Relaxed structures from a DFT study of these cases:
- an O vacancy with added N near the interface of amorphous SiO2 on amorphous InGaZnO4 (model 2)
- an O vacancy near the interface of amorphous SiO2 on amorphous InGaZnO4 (model 2)

They can include metastable forms and reference structures, such as a clean host or a free molecule. Learned potentials proposed many of the starting structures, and made any amorphous part.

A periodic cell (Ga20In20NO149Si35Zn20, charge +4, net moment 1 μB), relaxed in HSE06:
245
Lattice="11 0 0 0 11 0 0 0 26.7144" pbc="T T T"
O 3.844 9.077 0.044
O 6.437 1.04 0.385
O 7.153 3.531 0.55
Zn 5.274 10.462 0.592
O 6.773 6.688 0.668
O 6.764 9.217 0.838
Zn 10.361 3.817 1.075
Ga 2.334 10.811 1.077
Zn 2.846 7.748 1.237
Zn 8.064 0.867 1.294
O 1.19 1.208 1.41
O 9.978 7.883 1.354
O 9.32 2.314 1.734
O 4.024 6.327 1.696
O 1.454 9.327 1.67
O 3.975 0.091 1.875
O 8.912 5.199 1.949
Zn 1.946 2.7 2.223
O 0.775 4.473 2.221
In 8.418 8.88 2.189
Zn 10.912 6.451 2.254
O 9.103 10.758 2.428
Zn 10.611 1.003 2.576
In 5.787 6.618 2.56
In 7.754 3.429 2.683
O 1.63 7.08 2.894
O 3.36 3.518 3.062
In 2.893 5.484 3.28
O 6.429 2.101 3.51
O 7.52 7.557 3.479
Ga 4.524 10.439 3.544
Ga 1.619 8.781 3.623
O 6.725 5.091 3.683
Ga 8.544 5.866 3.784
O 3.493 8.947 3.8
O 0.582 2.069 3.904
O 6.367 10.31 3.861
Zn 4.624 2.571 4.109
In 0.081 4.056 4.168
O 10.273 6.325 4.244
O 9.041 3.94 4.378
O 4.476 6.432 4.427
O 0.783 10.201 4.53
O 3.846 0.743 4.67
Ga 7.013 0.856 4.718
Zn 1.851 0.967 4.817
Zn 6.881 8.687 5.165
O 1.631 4.923 5.274
Zn 9.904 10.756 5.282
Ga 5.704 5.272 5.388
O 8.659 1.232 5.489
Ga 3.695 7.868 5.495
O 1.729 7.979 5.525
O 4.518 3.815 5.681
O 8.635 9.311 5.799
O 5.074 9.108 6.019
O 6.583 6.821 6.176
Ga 2.766 3.831 6.324
In 0.254 6.492 6.262
O 6.198 1.083 6.411
O 2.294 2.023 6.42
In 8.994 3.341 6.445
O 7.023 4.304 6.404
Ga 1.124 9.564 6.542
In 4.378 0.078 6.683
O 0.092 0.117 6.836
O 9.489 5.445 6.851
O 3.871 6.787 7.036
Ga 7.741 5.894 7.323
O 2.725 9.938 7.319
Zn 6.115 2.903 7.4
O 10.843 3.169 7.435
Zn 7.92 0.623 7.452
Ga 0.823 1.63 7.549
O 10.9 8.412 7.465
Ga 9.052 8.854 7.541
Zn 5.492 7.78 7.587
O 8.052 2.44 8.134
O 2.762 4.254 8.087
O 1.008 6.176 8.271
O 8.22 7.448 8.334
Ga 2.94 6.134 8.478
O 8.489 10.246 8.573
O 4.384 0.702 8.682
Zn 0.209 4.485 8.917
Zn 3.304 2.577 8.987
O 7.191 5.304 9.048
O 5.357 3.171 9.101
O 5.397 8.868 9.079
O 1.622 1.52 9.167
Ga 0.615 7.905 9.326
In 3.502 9.79 9.301
O 2.522 7.812 9.591
O 4.25 5.96 9.825
Ga 8.605 2.781 9.876
Ga 8.678 6.239 9.858
Ga 5.662 4.77 9.976
O 9.937 1.536 10.113
O 0.46 9.663 10.065
Zn 9.727 10.578 10.063
O 9.48 4.452 10.168
O 10.242 7.186 10.271
In 5.268 1.445 10.531
Ga 0.636 1.983 10.63
In 6.776 8.88 10.586
O 0.992 3.832 10.834
O 3.647 2.662 10.937
O 7.349 2.19 11.111
Ga 3.677 7.111 11.249
O 7.795 7.098 11.236
O 3.4 10.592 11.173
O 6.016 10.71 11.343
O 8.593 9.731 11.486
Ga 2.675 3.92 11.743
O 5.918 4.78 11.786
In 1.478 10.132 11.82
Zn 10.514 4.669 12.008
O 5.268 7.942 11.964
O 0.836 1.119 12.197
O 2.993 5.675 12.27
In 9.578 7.98 12.302
O 2.641 8.262 12.34
In 7.542 0.396 12.513
Zn 6.921 3.413 12.712
O 10.719 6.341 12.831
In 6.668 6.392 12.895
In 4.239 9.67 12.931
Zn 1.393 7.05 13.249
O 0.228 9.093 13.326
O 6.166 1.862 13.488
O 2.466 3.466 13.494
O 10.291 3.433 13.618
O 8.058 4.731 13.605
O 8.909 0.598 13.908
O 8.104 7.618 13.864
O 2.364 10.482 13.872
In 0.896 2.102 14.014
O 5.572 10.526 14.194
In 3.406 5.076 14.347
O 5.218 6.228 14.457
Si 1.052 9.85 14.548
Si 9.164 4.079 14.629
Si 5.583 1.037 14.773
O 0.107 0.075 15.06
O 2.105 6.503 15.088
O 4.128 1.61 15.189
Si 9.467 10.917 15.226
Si 8.097 8.084 15.421
O 8.349 2.991 15.498
O 9.005 9.401 15.45
O 3.938 8.269 15.567
O 9.901 5.021 15.732
Si 5.221 7.285 15.732
O 1.638 2.481 15.823
O 6.519 8.203 15.797
O 1.341 8.882 15.791
O 6.553 1.18 16.06
Si 2.458 7.762 16.066
Si 3.173 2.429 16.185
O 3.847 4.016 16.224
Si 7.952 1.827 16.545
O 8.668 7.097 16.532
O 9.113 0.716 16.563
O 4.961 6.31 16.991
Si 9.468 5.819 17.076
Si 4.738 4.773 17.424
O 6.147 4.057 17.523
O 2.537 7.466 17.626
O 3.258 1.887 17.686
O 10.683 6.33 18.014
O 7.928 2.36 18.061
O 8.533 4.949 18.055
O 0.817 0.752 18.373
Si 7.454 3.838 18.459
Si 2.089 1.724 18.779
O 3.964 4.662 18.809
O 1.473 3.149 19.22
Si 2.649 7.86 19.187
O 9.906 9.749 19.161
O 3.04 9.406 19.413
Si 10.899 0.011 19.49
Si 10.915 6.563 19.605
O 1.23 7.464 19.828
O 3.771 6.991 19.941
O 2.914 1.031 19.993
O 7.135 3.899 20.021
Si 3.867 5.419 20.242
O 9.949 1.085 20.281
O 0.066 5.113 20.321
O 9.738 7.4 20.341
Si 1.236 4.03 20.543
Si 9.323 8.945 20.48
Si 2.578 10.532 20.48
O 0.979 10.452 20.577
O 7.735 8.96 20.855
O 2.576 4.811 20.984
O 5.144 5.193 21.162
Si 6.532 4.439 21.4
Si 9.38 0.511 21.682
O 0.891 2.998 21.749
O 9.824 9.915 21.746
O 7.772 0.435 21.845
O 3.212 10.334 21.932
O 7.551 5.489 22.064
Si 7.3 9.889 22.126
O 5.712 9.773 22.235
O 6.249 3.175 22.372
O 10 1.434 22.86
Si 4.468 10.524 22.886
Si 0.403 2.195 23.005
O 4.841 1.058 23.224
O 9.655 4.785 23.439
Si 8.366 5.784 23.404
O 9.061 7.256 23.418
O 1.431 1.042 23.607
Si 5.46 2.502 23.57
O 7.893 9.547 23.623
O 4.192 3.41 24.087
O 0.366 3.161 24.328
Si 8.944 8.563 24.349
O 4.044 9.832 24.295
O 0.929 5.771 24.418
Si 10.762 4.655 24.569
O 7.468 5.527 24.707
O 3.197 7.294 24.776
O 6.458 2.393 24.867
O 10.328 9.197 24.897
Si 1.649 1.007 25.174
Si 4.133 8.54 25.237
O 5.679 8.06 25.301
Si 2.136 6.229 25.391
Si 3.556 3.446 25.558
O 9.834 0.97 25.724
O 2.512 2.191 25.777
O 8.261 8.053 25.769
N 10.823 1.497 25.894
O 2.847 4.848 25.884
O 1.737 10.645 25.981
O 10.118 4.674 26.079
Si 6.176 2.524 26.448
Si 6.805 8.005 26.428
In 8.11 5.287 26.584
In 0.215 8.702 26.629
O 4.669 3.071 26.673
O 1.472 7.023 26.651

A periodic cell (Ga20In20NO149Si35Zn20, charge +3), relaxed in HSE06:
245
Lattice="11 0 0 0 11 0 0 0 26.7144" pbc="T T T"
O 3.842 9.074 0.066
O 6.502 1.109 0.336
O 7.232 3.579 0.544
Zn 5.351 10.534 0.585
Zn 10.563 3.463 0.738
O 6.737 6.696 0.669
O 6.755 9.229 0.799
Zn 8.304 0.957 0.957
Ga 2.394 10.733 1.149
Zn 2.818 7.703 1.226
O 9.959 7.89 1.322
O 1.331 1.147 1.691
O 3.99 6.3 1.722
O 1.479 9.265 1.726
O 9.377 2.37 1.829
Zn 2.201 2.793 1.781
O 4.049 0.074 1.876
O 8.941 5.32 2.019
O 0.779 4.258 2.083
Zn 10.787 6.374 2.235
In 8.404 8.905 2.155
O 9.165 10.748 2.175
Zn 10.617 0.936 2.598
In 5.763 6.626 2.562
In 7.823 3.466 2.696
O 1.533 6.963 2.875
O 3.356 3.498 3.023
In 2.868 5.455 3.317
O 6.451 2.175 3.532
O 7.452 7.628 3.458
Ga 4.537 10.383 3.542
Ga 1.594 8.665 3.637
O 6.741 5.117 3.687
Ga 8.524 5.949 3.821
O 3.486 8.895 3.786
O 6.376 10.339 3.856
In 0.109 3.768 3.989
Zn 4.63 2.559 4.058
O 0.219 1.748 4.259
O 10.166 6.574 4.31
O 9.113 4.03 4.397
O 4.46 6.403 4.434
O 3.834 0.719 4.619
O 0.808 10.089 4.593
Zn 1.867 0.91 4.72
Ga 6.985 0.891 4.71
Zn 6.902 8.732 5.144
O 1.555 4.784 5.168
Zn 9.968 10.923 5.292
Ga 5.704 5.253 5.373
O 8.603 1.284 5.523
Ga 3.707 7.846 5.502
O 1.757 7.872 5.522
O 4.494 3.801 5.626
O 8.607 9.444 5.817
O 5.074 9.111 5.999
O 6.615 6.814 6.139
In 0.205 6.429 6.184
Ga 2.741 3.77 6.263
O 6.154 1.079 6.405
O 2.313 1.951 6.386
In 9.013 3.323 6.425
O 7.015 4.29 6.395
Ga 1.1 9.51 6.499
In 4.327 0.09 6.649
O 0.063 0.053 6.917
O 9.501 5.387 6.985
O 3.923 6.774 7.044
Ga 7.73 5.875 7.314
O 2.709 9.895 7.279
Zn 7.898 0.592 7.428
Zn 6.124 2.879 7.391
O 10.848 3.115 7.433
O 10.876 8.372 7.438
Ga 0.837 1.583 7.521
Ga 9.045 8.874 7.514
Zn 5.542 7.789 7.556
O 2.78 4.228 8.014
O 8.047 2.419 8.127
O 1.015 6.15 8.21
O 8.195 7.462 8.308
Ga 2.937 6.099 8.432
O 8.44 10.226 8.601
O 4.36 0.677 8.662
Zn 0.104 4.509 8.829
Zn 3.292 2.582 8.962
O 7.152 5.321 9.041
O 5.356 3.142 9.091
O 5.389 8.845 9.071
O 1.624 1.509 9.154
Ga 0.605 7.876 9.27
In 3.487 9.758 9.255
O 2.513 7.792 9.561
O 4.199 5.901 9.824
Ga 8.661 6.238 9.824
Ga 8.586 2.761 9.863
Ga 5.638 4.745 9.965
Zn 9.737 10.572 10.031
O 9.921 1.528 10.134
O 0.45 9.63 10.051
O 9.451 4.441 10.153
O 10.246 7.147 10.236
In 5.224 1.406 10.511
In 6.801 8.891 10.539
Ga 0.63 1.995 10.6
O 0.978 3.836 10.826
O 3.638 2.673 10.917
O 7.327 2.179 11.104
O 3.408 10.592 11.127
Ga 3.666 7.101 11.215
O 7.803 7.107 11.215
O 6.011 10.694 11.356
O 8.602 9.733 11.477
Ga 2.659 3.927 11.722
O 5.902 4.777 11.776
In 1.485 10.131 11.785
O 5.269 7.927 11.928
Zn 10.506 4.678 11.972
O 0.848 1.12 12.166
O 2.972 5.682 12.265
In 9.585 7.975 12.27
O 2.649 8.269 12.308
In 7.563 0.416 12.477
Zn 6.89 3.405 12.706
O 10.721 6.341 12.816
In 6.663 6.399 12.862
In 4.265 9.674 12.874
Zn 1.4 7.054 13.22
O 0.241 9.084 13.307
O 6.154 1.844 13.493
O 2.479 3.458 13.478
O 10.288 3.448 13.609
O 8.046 4.733 13.578
O 8.111 7.609 13.845
O 2.378 10.48 13.835
O 8.935 0.648 13.867
In 0.892 2.107 13.975
O 5.549 10.503 14.208
In 3.406 5.077 14.324
O 5.222 6.219 14.443
Si 1.07 9.851 14.518
Si 9.147 4.084 14.607
Si 5.576 1.015 14.777
O 0.118 0.072 15.027
O 2.11 6.51 15.074
O 4.128 1.591 15.222
Si 9.477 10.947 15.182
Si 8.114 8.094 15.394
O 8.967 9.447 15.391
O 8.305 3.002 15.462
O 3.961 8.249 15.589
O 9.867 5.01 15.737
Si 5.237 7.257 15.73
O 1.62 2.46 15.796
O 6.543 8.162 15.804
O 1.366 8.896 15.771
O 6.563 1.158 16.058
Si 2.468 7.762 16.057
Si 3.148 2.422 16.18
O 3.821 4.01 16.203
O 9.139 0.749 16.523
Si 7.955 1.836 16.52
O 8.767 7.166 16.512
O 4.996 6.267 16.983
Si 9.433 5.821 17.074
Si 4.677 4.753 17.433
O 6.029 3.958 17.648
O 2.522 7.466 17.621
O 3.209 1.93 17.7
O 7.953 2.382 18.033
O 8.381 5.009 17.983
O 10.636 6.233 18.072
O 0.793 0.768 18.408
Si 7.418 3.826 18.474
Si 2.065 1.738 18.815
O 3.811 4.718 18.767
Si 2.611 7.869 19.182
O 9.897 9.761 19.2
O 1.443 3.143 19.305
O 3.005 9.414 19.407
Si 10.887 0.024 19.533
Si 10.887 6.537 19.648
O 1.189 7.468 19.81
O 2.92 1.028 19.998
O 3.724 7.014 19.962
O 7.22 3.867 20.06
Si 3.828 5.436 20.223
O 9.951 1.092 20.342
O 0.072 5.116 20.416
O 9.712 7.399 20.36
Si 9.317 8.951 20.518
Si 2.574 10.534 20.495
Si 1.237 4.021 20.637
O 0.977 10.463 20.608
O 7.729 8.988 20.888
O 2.592 4.806 21.038
O 5.18 5.211 21.022
Si 6.523 4.433 21.389
Si 9.409 0.509 21.754
O 9.835 9.905 21.786
O 7.799 0.452 21.907
O 0.927 2.989 21.851
O 3.21 10.332 21.943
O 7.5 5.469 22.122
Si 7.297 9.91 22.169
O 6.128 3.197 22.35
O 5.708 9.803 22.255
O 10.054 1.409 22.93
Si 4.454 10.539 22.912
Si 0.437 2.198 23.127
O 4.833 1.069 23.235
O 9.661 4.809 23.429
Si 8.344 5.774 23.444
O 9.009 7.257 23.403
Si 5.4 2.525 23.585
O 7.884 9.552 23.658
O 1.465 1.121 23.83
O 4.093 3.367 24.126
O 4.046 9.864 24.325
O 0.355 3.218 24.404
O 0.958 5.812 24.356
Si 8.939 8.55 24.359
Si 10.772 4.725 24.561
O 3.198 7.335 24.738
O 6.435 2.488 24.849
O 7.509 5.505 24.781
O 10.344 9.136 24.871
O 5.666 8.059 25.284
Si 4.126 8.566 25.254
Si 1.491 1.146 25.432
Si 2.13 6.288 25.36
Si 3.542 3.5 25.622
O 8.249 8.029 25.772
O 2.858 4.924 25.894
O 2.456 2.317 26.044
O 9.953 0.92 26.132
O 10.182 4.804 26.09
O 1.716 10.71 26.109
N 10.877 1.691 26.228
Si 6.221 2.605 26.444
Si 6.783 8.002 26.417
O 1.458 7.079 26.606
In 0.202 8.773 26.649
O 4.711 3.162 26.698
In 8.212 5.379 26.669

A periodic cell (Ga20In20NO149Si35Zn20, charge +2, net moment 1 μB), relaxed in HSE06:
245
Lattice="11 0 0 0 11 0 0 0 26.7144" pbc="T T T"
O 4.715 3.181 0.033
O 3.959 9.051 0.092
O 6.582 1.163 0.372
Zn 10.577 3.366 0.602
O 7.234 3.658 0.562
Zn 5.441 10.559 0.572
O 6.728 6.744 0.663
O 6.904 9.316 0.746
Zn 8.405 0.945 1.02
Zn 2.814 7.732 1.2
Ga 2.469 10.741 1.284
O 9.961 8.192 1.404
Zn 2.226 2.77 1.684
O 3.947 6.304 1.7
O 1.547 9.25 1.758
O 4.164 0.056 1.88
O 9.403 2.446 1.875
O 0.81 4.141 1.99
O 8.981 5.461 2.007
O 1.535 1.043 2.208
Zn 10.68 6.572 2.226
In 8.36 9.058 2.322
In 5.723 6.633 2.536
Zn 10.613 0.963 2.62
In 7.818 3.494 2.693
O 8.973 10.933 2.667
O 1.451 6.929 2.883
O 3.357 3.479 2.995
In 2.814 5.423 3.259
O 6.461 2.178 3.519
O 7.379 7.649 3.461
O 6.725 5.127 3.647
Ga 1.581 8.645 3.635
Ga 4.557 10.338 3.55
Ga 8.489 6.006 3.812
O 3.487 8.857 3.761
O 6.386 10.297 3.844
In 0.076 3.735 3.869
Zn 4.632 2.539 4.014
O 0.094 1.76 4.376
O 9.114 4.121 4.373
O 4.423 6.366 4.408
O 10.06 6.746 4.363
Zn 1.855 0.937 4.46
O 3.836 0.702 4.566
O 0.803 10.083 4.577
Ga 7.001 0.865 4.66
O 1.509 4.761 5.108
Zn 9.962 0 5.215
Zn 6.866 8.725 5.175
Ga 5.68 5.233 5.34
O 8.559 1.311 5.545
Ga 3.689 7.819 5.476
O 1.746 7.866 5.509
O 4.492 3.769 5.608
O 8.538 9.505 5.841
O 5.027 9.105 5.987
In 0.186 6.439 6.129
O 6.594 6.795 6.127
Ga 2.711 3.737 6.19
O 2.307 1.91 6.297
O 6.119 1.052 6.358
In 8.998 3.292 6.366
O 7.012 4.283 6.362
Ga 1.06 9.534 6.463
In 4.247 0.134 6.597
O 10.989 0.036 6.917
O 9.508 5.356 7.038
O 3.907 6.759 7.026
Zn 6.102 2.851 7.329
Ga 7.714 5.855 7.297
O 2.663 9.911 7.262
Zn 7.866 0.56 7.392
Ga 0.832 1.564 7.435
O 10.824 3.084 7.369
O 10.851 8.374 7.416
Zn 5.512 7.78 7.532
Ga 9.027 8.889 7.499
O 2.769 4.209 7.941
O 8.024 2.401 8.102
O 0.997 6.149 8.16
O 8.185 7.455 8.282
Ga 2.909 6.061 8.392
O 4.337 0.672 8.629
Zn 10.918 4.569 8.645
O 8.379 10.205 8.626
Zn 3.264 2.592 8.927
O 5.349 3.132 9.044
O 7.125 5.329 9.027
O 1.595 1.524 9.095
O 5.367 8.819 9.058
Ga 0.591 7.869 9.229
In 3.471 9.746 9.209
O 2.497 7.779 9.534
Ga 8.564 2.751 9.826
O 4.157 5.863 9.802
Ga 8.642 6.243 9.798
Ga 5.614 4.726 9.935
O 0.432 9.619 10.03
Zn 9.732 10.578 9.999
O 9.899 1.527 10.136
O 9.433 4.437 10.112
O 10.239 7.136 10.211
In 5.214 1.398 10.454
In 6.824 8.911 10.475
Ga 0.618 2.007 10.553
O 3.643 2.681 10.88
O 0.976 3.816 10.875
O 7.309 2.181 11.084
O 3.398 10.587 11.082
Ga 3.651 7.094 11.174
O 7.801 7.12 11.194
O 6.004 10.692 11.325
O 8.603 9.736 11.465
Ga 2.658 3.916 11.712
O 5.896 4.778 11.749
In 1.479 10.13 11.75
Zn 10.515 4.68 11.937
O 5.262 7.917 11.889
O 0.845 1.116 12.124
In 9.583 7.974 12.245
O 2.965 5.679 12.254
O 2.644 8.266 12.276
In 7.559 0.422 12.442
Zn 6.872 3.404 12.686
O 10.713 6.338 12.802
In 6.654 6.407 12.827
In 4.273 9.672 12.812
Zn 1.401 7.046 13.185
O 0.242 9.076 13.284
O 6.154 1.837 13.484
O 2.52 3.437 13.473
O 10.284 3.449 13.603
O 8.031 4.723 13.574
O 8.115 7.59 13.836
O 2.379 10.48 13.8
O 8.916 0.616 13.855
In 0.897 2.108 13.928
O 5.53 10.49 14.181
In 3.415 5.08 14.3
O 5.229 6.218 14.426
Si 1.075 9.848 14.486
Si 9.133 4.069 14.598
Si 5.57 0.997 14.758
O 0.116 0.062 15
O 2.114 6.509 15.053
O 4.128 1.577 15.219
Si 9.479 10.924 15.163
O 8.288 2.978 15.441
Si 8.124 8.07 15.386
O 8.987 9.418 15.39
O 3.972 8.237 15.594
Si 5.247 7.244 15.72
O 1.38 8.9 15.746
O 1.608 2.439 15.764
O 9.839 4.977 15.758
O 6.553 8.15 15.799
O 6.559 1.123 16.041
Si 2.471 7.759 16.038
Si 3.134 2.415 16.157
O 3.808 4.004 16.186
O 9.138 0.728 16.504
Si 7.949 1.809 16.498
O 8.763 7.141 16.517
O 5.016 6.242 16.968
Si 9.402 5.788 17.094
Si 4.664 4.736 17.421
O 2.509 7.458 17.603
O 3.189 1.938 17.683
O 5.995 3.911 17.663
O 7.944 2.353 18.013
O 8.331 4.986 17.996
O 10.596 6.182 18.112
O 0.79 0.773 18.433
Si 7.388 3.78 18.481
O 3.786 4.728 18.748
Si 2.071 1.738 18.821
Si 2.6 7.864 19.164
O 9.916 9.763 19.246
O 1.46 3.14 19.332
O 3 9.408 19.388
Si 10.904 0.028 19.574
Si 10.884 6.512 19.678
O 1.182 7.456 19.794
O 3.717 7.019 19.947
O 2.953 1.018 19.978
O 7.19 3.777 20.07
Si 3.839 5.442 20.206
O 9.983 1.092 20.402
O 9.725 7.395 20.394
O 0.105 5.103 20.464
Si 2.604 10.53 20.49
Si 9.347 8.952 20.569
O 1.01 10.467 20.631
Si 1.272 4.002 20.68
O 7.762 9.014 20.941
O 5.22 5.244 20.959
O 2.631 4.798 21.051
Si 6.509 4.403 21.388
Si 9.481 0.509 21.833
O 9.887 9.896 21.835
O 1.009 2.944 21.882
O 3.258 10.324 21.927
O 7.87 0.465 22.001
O 7.535 5.4 22.1
Si 7.341 9.928 22.234
O 5.751 9.846 22.3
O 6.015 3.23 22.38
Si 4.466 10.544 22.942
O 10.155 1.402 22.994
Si 0.53 2.212 23.211
O 4.808 1.078 23.28
O 9.711 4.808 23.414
Si 8.369 5.737 23.425
O 9.002 7.234 23.357
Si 5.337 2.544 23.641
O 7.922 9.529 23.71
O 1.532 1.156 23.982
O 4.01 3.339 24.211
O 4.043 9.839 24.328
O 0.477 3.305 24.411
O 0.978 5.89 24.357
Si 8.996 8.501 24.351
Si 10.819 4.771 24.557
O 7.532 5.459 24.756
O 3.29 7.308 24.791
O 10.41 9.08 24.813
O 6.4 2.528 24.877
O 5.773 8.13 25.259
Si 4.207 8.559 25.277
Si 2.129 6.349 25.394
Si 1.427 1.175 25.591
Si 3.503 3.531 25.719
O 8.338 7.932 25.769
O 2.816 4.96 25.955
O 10.201 4.834 26.076
O 2.399 2.375 26.244
O 1.814 10.755 26.251
N 10.871 1.559 26.362
Si 6.87 8.047 26.419
Si 6.24 2.645 26.482
O 1.434 7.203 26.582
O 10.147 0.508 26.705
In 8.24 5.437 26.656
In 0.203 8.992 26.662

A periodic cell (Ga20In20NO149Si35Zn20, charge +1), relaxed in HSE06:
245
Lattice="11 0 0 0 11 0 0 0 26.7144" pbc="T T T"
O 4.766 3.26 0.004
In 0.122 9.185 0.006
O 3.752 9.04 0.165
O 10.33 0.402 0.414
O 6.775 1.344 0.388
Zn 10.667 3.322 0.517
O 7.259 3.815 0.583
O 6.704 6.806 0.745
Zn 5.697 10.825 0.711
O 6.915 9.391 0.796
Zn 8.575 1.044 1.09
Ga 2.643 10.561 1.147
Zn 2.672 7.617 1.199
O 9.87 8.34 1.461
Zn 2.326 2.659 1.63
O 3.884 6.25 1.694
O 1.522 9.241 1.772
O 4.28 0.02 1.866
O 0.96 4.105 1.944
O 9.496 2.584 1.961
O 9.01 5.561 2.048
O 1.775 0.908 2.19
Zn 10.608 6.747 2.272
Zn 10.82 0.796 2.399
In 8.288 9.171 2.465
In 5.64 6.621 2.57
In 7.813 3.539 2.693
O 9.002 0.015 2.893
O 1.399 6.915 2.904
O 3.426 3.412 2.967
In 2.711 5.309 3.179
O 6.505 2.156 3.49
O 7.313 7.663 3.507
Ga 4.595 10.285 3.541
Ga 1.598 8.649 3.618
In 10.973 3.647 3.675
O 6.708 5.13 3.658
O 3.512 8.814 3.728
Ga 8.455 6.058 3.837
O 6.433 10.266 3.811
Zn 4.682 2.506 4.018
O 0.171 1.703 4.212
Zn 1.946 0.92 4.328
O 9.118 4.181 4.389
O 4.371 6.299 4.401
O 9.968 6.885 4.437
O 3.901 0.66 4.551
Ga 7.078 0.84 4.616
O 0.843 10.076 4.567
Zn 10.07 0.186 5.03
O 1.445 4.701 5.044
Zn 6.825 8.694 5.228
Ga 5.647 5.192 5.345
Ga 3.662 7.759 5.446
O 8.597 1.354 5.526
O 1.737 7.851 5.505
O 4.479 3.723 5.613
O 4.98 9.067 5.971
O 8.36 9.604 5.998
Ga 2.67 3.702 6.128
In 0.188 6.397 6.074
O 6.559 6.753 6.15
O 2.301 1.87 6.249
O 6.15 0.995 6.315
In 8.998 3.292 6.362
O 7.001 4.249 6.371
Ga 1.028 9.543 6.437
In 4.251 0.107 6.573
O 10.934 0.045 6.859
O 3.886 6.721 7.015
O 9.497 5.343 7.063
Zn 7.925 0.443 7.307
Zn 6.137 2.763 7.315
Ga 7.691 5.821 7.305
O 2.626 9.928 7.262
Ga 0.836 1.537 7.396
O 10.826 3.061 7.355
O 10.834 8.379 7.417
Zn 5.467 7.747 7.529
Ga 9.016 8.864 7.531
O 2.736 4.171 7.892
O 8.041 2.315 8.088
O 0.988 6.141 8.131
O 8.164 7.429 8.301
Ga 2.89 6.01 8.367
O 4.347 0.65 8.603
Zn 10.895 4.564 8.598
O 8.347 10.141 8.733
Zn 3.273 2.574 8.882
O 5.357 3.099 9.019
O 7.129 5.29 9.04
O 5.36 8.795 9.05
O 1.601 1.504 9.063
Ga 0.596 7.854 9.205
In 3.463 9.731 9.185
O 2.502 7.755 9.522
Ga 8.567 2.718 9.801
O 4.127 5.806 9.79
Ga 8.647 6.218 9.798
Ga 5.604 4.691 9.92
O 0.46 9.605 10.023
Zn 9.773 10.578 10.022
O 9.917 1.519 10.144
O 9.44 4.414 10.102
O 10.248 7.121 10.2
In 6.953 8.973 10.317
In 5.217 1.372 10.428
Ga 0.643 2 10.528
O 3.649 2.668 10.849
O 0.994 3.801 10.881
O 7.315 2.171 11.077
Ga 3.646 7.078 11.146
O 3.422 10.581 11.062
O 7.806 7.148 11.164
O 6.041 10.665 11.281
O 8.654 9.745 11.497
Ga 2.681 3.906 11.698
O 5.893 4.769 11.736
In 1.503 10.114 11.746
Zn 10.526 4.67 11.915
O 5.244 7.884 11.872
O 0.87 1.104 12.103
In 9.592 7.96 12.238
O 2.963 5.672 12.25
O 2.642 8.258 12.256
In 7.563 0.412 12.434
Zn 6.885 3.402 12.668
O 10.721 6.324 12.797
In 6.635 6.431 12.777
In 4.316 9.643 12.762
Zn 1.407 7.043 13.179
O 0.256 9.055 13.29
O 6.144 1.84 13.472
O 2.559 3.418 13.462
O 8.045 4.723 13.548
O 10.301 3.448 13.6
O 8.918 0.647 13.849
O 8.113 7.578 13.823
O 2.394 10.467 13.789
In 0.915 2.104 13.899
O 5.547 10.484 14.151
In 3.424 5.075 14.29
O 5.239 6.206 14.417
Si 1.09 9.84 14.48
Si 9.142 4.074 14.58
Si 5.573 0.989 14.742
O 0.122 0.053 14.984
O 2.129 6.505 15.065
Si 9.483 10.935 15.145
O 4.131 1.542 15.235
O 8.287 2.99 15.429
Si 8.13 8.071 15.365
O 8.967 9.435 15.358
O 3.991 8.225 15.606
O 1.61 2.427 15.742
O 9.841 4.98 15.748
Si 5.259 7.223 15.715
O 1.4 8.904 15.749
O 6.564 8.13 15.802
O 6.569 1.121 16.023
Si 2.487 7.759 16.048
Si 3.131 2.396 16.153
O 3.819 3.98 16.177
O 9.148 0.739 16.491
Si 7.955 1.817 16.482
O 8.801 7.165 16.499
O 5.031 6.213 16.959
Si 9.395 5.794 17.08
Si 4.641 4.721 17.428
O 2.524 7.484 17.62
O 3.155 1.932 17.686
O 5.948 3.887 17.753
O 8.282 5.004 17.942
O 7.943 2.366 17.996
O 10.568 6.162 18.131
O 0.766 0.754 18.45
Si 7.387 3.787 18.489
O 3.703 4.752 18.713
Si 2.043 1.728 18.831
Si 2.59 7.865 19.19
O 1.426 3.124 19.347
O 9.895 9.748 19.275
O 3 9.4 19.452
Si 10.883 0.015 19.6
Si 10.864 6.506 19.694
O 1.158 7.459 19.789
O 2.934 1.015 19.985
O 3.69 7.001 19.978
O 7.279 3.802 20.088
Si 3.812 5.418 20.193
O 9.957 1.079 20.419
O 9.705 7.387 20.416
O 0.101 5.103 20.482
Si 2.589 10.539 20.535
Si 9.32 8.944 20.603
Si 1.251 3.982 20.704
O 0.993 10.462 20.654
O 5.225 5.19 20.873
O 7.734 9.008 20.97
O 2.627 4.762 21.058
Si 6.521 4.404 21.381
Si 9.46 0.507 21.859
O 0.976 2.933 21.901
O 9.864 9.891 21.861
O 7.847 0.461 22.012
O 3.231 10.382 21.983
O 7.469 5.44 22.144
O 5.705 9.863 22.316
Si 7.297 9.933 22.256
O 6.026 3.216 22.35
O 10.132 1.407 23.007
Si 4.445 10.576 23.001
O 4.841 1.098 23.34
Si 0.508 2.214 23.254
O 9.662 4.827 23.422
O 8.963 7.258 23.396
Si 8.326 5.76 23.465
Si 5.364 2.579 23.651
O 7.854 9.535 23.736
O 1.528 1.194 24.016
O 4.052 3.4 24.196
O 0.941 5.919 24.314
O 0.456 3.343 24.416
Si 8.939 8.525 24.393
O 4.017 9.886 24.39
Si 10.788 4.801 24.554
O 7.514 5.488 24.81
O 3.224 7.358 24.803
O 6.453 2.606 24.867
O 10.331 9.131 24.858
Si 2.059 6.383 25.387
O 5.675 8.2 25.395
Si 4.102 8.61 25.359
Si 1.375 1.2 25.644
Si 3.518 3.571 25.703
O 8.263 7.945 25.8
O 2.785 4.988 25.913
O 10.203 4.869 26.084
O 2.478 2.371 26.219
O 1.81 10.743 26.207
N 10.871 1.555 26.367
Si 6.317 2.792 26.467
Si 6.819 8.105 26.501
O 1.313 7.216 26.559
In 8.294 5.572 26.698
